Within rev-vdW-DF2, Mo(NMe2)4 adsorbed on W(110), with half a layer of O in threefold hollows (2×1) (coverage 0.88 per nm², intact) is found to have a length of the shortest adsorbate-to-surface N-W bond of 2.26 Å.